Computed values

rhombohedral F₆RhSc (space group #148) was studied in r²SCAN+SOC, where its SOC-induced split-off energy of the valence band equals 0.24 eV, its SOC-induced valence-band spin splitting equals 0.00 meV, its linear-in-k valence-band spin-splitting parameter equals 0.00 eV Å, its conduction-electron spin splitting equals 0.00 meV and its spin-splitting coefficient α_CB equals 0.00 eV Å.
monoclinic DyI₆Tb (space group #5) was studied in HSE06 (remark: 4f levels left out), where its theoretical energy gap equals 3.5 eV.
LiNpF5 (space group C2/c) was studied in r²SCAN shifted to the HSE06 gap, where its refractive index in the long-wavelength limit equals 1.45, its high-frequency dielectric constant equals 2.10, its RI at 589 nm equals 1.46, its static electronic birefringence equals 0.029, its optical anisotropy Δn (589 nm) equals 0.030 and its V-number equals 70.
Within r2SCAN, tetragonal Rh₉Ti₂V (space group #123) is found to have an imaginary dielectric function ε_2 (interband only) at 3 eV of 26 and an imaginary dielectric function ε_2 (interband only) at 5 eV of 6.2.